DFT (PBE) gives a sheet of WSeTe (+1% uniaxial strain along a shortest lattice vector, other dimensions held) an electron affinity of 3.43 eV.
DFT (PBEsol) predicts that an ultrathin sheet of MgMnSSe (remark: not the ground state; doubtful) has an electron affinity of 4.58 eV.